Q: What does r2SCAN meta-GGA give for ordered Ge$_{0.2}$Si$_{0.8}$C in Cm, #8?
A: The unit-cell parameter a is 16.57 Å, the b is 3.076 Å, the c-axis lattice parameter is 4.469 Å, the ρ$_{calc}$ is 3.709 g/cm^3, the average distance from each atom to its closest neighbor is 1.819 Å and the conventional unit cell angle β is 105.6 deg.

Q: What does DFT (PBEsol) give for KLaTiNbO6 in #216?
A: The unit-cell parameter a is 7.892 Å, the ρ$_{calc}$ is 5.604 g/cm^3, the average distance from each atom to its closest neighbor is 2.128 Å, the shortest center-to-vertex distance in the O coordination polyhedron is 1.960 Å and the longest O–neighbour distance in the first coordination sphere is 1.987 Å.

Task: estimate the DFT (PBE) result for ordered Sc$_{0.875}$In$_{0.125}$N in C2/m, #12.
Answer: unit-cell parameter a 10.62 Å, b 3.212 Å, c-axis lattice parameter 11.12 Å, ρ$_{calc}$ 4.814 g/cm^3, average distance from each atom to its closest neighbor 2.236 Å and conventional unit cell angle β 99.88 deg

Task: estimate the DFT (PBEsol) result for PbLa$_2$S$_4$ in I$\bar{4}$2d, #122.
Answer: unit-cell parameter a 8.685 Å, c-axis lattice parameter 8.643 Å, ρ$_{calc}$ 6.248 g/cm^3, average distance from each atom to its closest neighbor 2.900 Å, shortest center-to-vertex distance in the La coordination polyhedron 2.888 Å and longest La–neighbour distance in the first coordination sphere 3.113 Å